{"formula": "amorphous indium gallium zinc oxide with an atomic ratio of In:Ga:Zn = 1:3:2", "case": "O atom (neighbours Ga at 1.85 Å (which has 4 O), Ga at 1.86 Å (4 O), In at 2.30 Å (6 O); 2.38 Å from the defect) at an O vacancy (charge 0; the missing O was bonded to 1 In and 3 Ga; nearest metals Ga at 1.4 Å, Ga at 1.5 Å, Ga at 2.4 Å, In at 2.4 Å and Ga at 3.2 Å), broadening = 1 eV, energy calibrated to expt. ZnO peak", "xc": "LAK with a full core hole on r2SCAN geometries", "remark": "such values missed their lab check; a learned potential made the glass", "leading-edge position of the O K-edge XAS at σ_abs = 0.25 Mb [eV]": 532.29, "absorption-weighted mean photon energy ⟨E⟩ at the O K edge from 528 to 548 eV [eV]": 538.25, "energy of the 1st of 4 peaks in the oxygen K-edge X-ray absorption spectrum [eV]": 533.6, "E_peak (O K-edge XAS, 2nd of 4 peaks) [eV]": 535.8, "energy position of peak 3 of 4 in the O K-edge absorption spectrum [eV]": 538.1, "X-ray absorption peak energy Ep (O K edge, 4th of 4 peaks) [eV]": 545.5}
{"formula": "β-trisilicon tetranitride", "case": "zinc on the silicon site, M_tot = 1 μ_B at q = +1, M_tot = 2 μ_B at q = 0", "xc": "r2SCAN", "remark": "the spin is unsure; one charge would lose its carrier to a band; this method missed its lab check", "E(+/0) - E_VBM [eV]": -0.79, "E_CBM - E(+/0) [eV]": 5.78}
{"formula": "gaseous BH2(OMe)", "xc": "PBE0-D3(BJ)", "central-atom-to-ligand B-H distance [angstrom]": 1.203, "central-atom-to-ligand B-O distance [angstrom]": 1.339, "intrinsic atomic orbital charge on the central B [e]": 0.15, "q(B) of the central atom from Bader analysis [e]": 2.05}
{"formula": "perovskite compound BaTiO3", "case": "(110) film at -2% biaxial strain, space group Amm2, pseudocubic axes a ≤ b, single domain at 0 K and fixed strain", "xc": "PBEsol", "remark": "the same calculation in r2SCAN+rVV10 missed its lab check; the cell is polar, so this may be a frozen ferroelectric's response", "mean static relative permittivity": 111, "static out-of-plane permittivity": 40.6, "static relative permittivity along the a axis": 46.8, "static permittivity εb": 47.0, "zero-frequency relative permittivity for E ∥ c": 238}
{"formula": "amorphous indium-gallium oxide (1:1 In:Ga)", "case": "O atom (bonded to 1 In and 2 Ga; 3.13 Å from the defect) at interstitial H (charge -1; as a hydroxyl; nearest metals Ga at 2.6 Å, In at 2.6 Å, In at 2.6 Å, In at 2.7 Å and In at 3.2 Å)", "xc": "r2SCAN", "remark": "not checked against measurements; a learned potential made the glass; it may ionize in a larger cell; metals trap two of the electrons, and in HSE06 such forms are almost never as stable as charge +1; without the cell's charged background, about 0.2 eV higher per unit of positive charge; with the core hole its sign may differ", "O 1s BE shift (initial state only) vs. mean O BE of the defect-free film [eV]": -0.18, "defect-induced initial-state shift in the O 1s binding energy of the same atom [eV]": -0.03}
{"formula": "W-site Cu in amorphous W4N", "case": "unweighted average over sites", "xc": "RPBE on r2SCAN geometries", "remark": "not checked against measurements; a learned potential made the glass", "energy of substitution with Cu and W chemical potentials taken from the bulk elements [eV]": 0.60}
{"formula": "(101) twin boundary of monoclinic ZrO2", "xc": "PBEsol", "remark": "from thin grains and few k-points, so it can be tenths of an eV off; a lower structure may exist", "EHO − E_VBM(bulk) [eV]": -0.05, "energy of the lowest empty state relative to the bulk conduction-band edge [eV]": 0.22}
{"formula": "amorphous indium-zinc oxide (1:2 In:Zn)", "case": "In atom (neighbours O at 2.05, 2.05, 2.08 and 2.10 Å; nearest metal Zn at 3.06 Å; 2.52 Å from the defect) at an O vacancy (charge +1; the missing O was bonded to 4 In; nearest metals In at 1.9 Å, In at 2.0 Å, In at 2.5 Å, Zn at 2.9 Å and In at 3.0 Å)", "xc": "HSE06 on r2SCAN geometries", "remark": "a learned potential made the glass; it may ionize in a larger cell; this form is never the stable one in HSE06", "atomic s spin population ρs in the PAW sphere [electrons]": 0.002, "np↑ − np↓ within the atomic PAW sphere [electrons]": -0.001, "d component of the site-projected spin magnetisation (PAW sphere) [electrons]": 0.002}
{"formula": "niobium metal (Nb)", "sg": "Im-3m", "case": "neutral niobium vacancy", "xc": "PBEsol on r2SCAN geometries", "remark": "not checked against measurements", "E_form [eV]": 2.86}
{"formula": "O-deficient site (V_O) with 2 H added, close to the a-Al2O3/a-InGa3Zn2O8 interface", "case": "in the amorphous Al2O3, 1.2 Å away from interface 1", "xc": "HISS", "remark": "one site in one model; includes a wider rearrangement of the stack; not checked against measurements", "total binding energy with respect to 2 isolated H atoms (positive = stable), with the charge state held at +1 [eV]": 4.18, "total binding energy with respect to 2 isolated H atoms (positive = stable), with the charge state held at 0 [eV]": 4.21, "Eb relative to 2 free H atoms (positive if bound), EF at the CBM of a-InGa3Zn2O8 [eV]": 5.10}
{"formula": "(101) surface of α-cristobalite SiO2 with a single-silanol density of 4.9 nm⁻²", "case": "surface O atom (bonded to Si, and to Si of the adsorbate; 0.1 Å above the adsorbate-free surface's top heavy atom) beside the adsorbed product of the step O-SiH2(NEt2)* + H → O-SiH(NEt2)* + H2 (earlier: SiH2(NEt2)2 binds at O-H and loses NEt2 as HNEt2), surface concentration Γ = 0.61 nm⁻²", "xc": "HSE06 ΔSCF on r2SCAN+rVV10 geometries", "remark": "its lab check passed, but had no case like this; the product may have lower forms", "O 1s XPS peak position on a binding-energy scale zeroed at the adsorbate-free surface's vacuum level and calibrated with one measured line [eV]": 537.75, "O 1s chemical shift referenced to the substrate's own O 1s line [eV]": -0.20}
{"formula": "polar orthorhombic (Pca21) ZrO2 with Sr on 6.25% of the cation sites and compensating vacancies on 3.12% of the O sites, with the dopants filling adjacent cation planes in turn, normal to the polar phase's b axis", "case": "zero stress, Zr30Sr2O62 supercell, homogeneous switching via Pbcm with O atoms crossing the cation planes", "xc": "r2SCAN+rVV10", "cell volume per cation at the saddle point [Å3]": 33.86, "calculated Eg (at the transition state) [eV]": 3.22}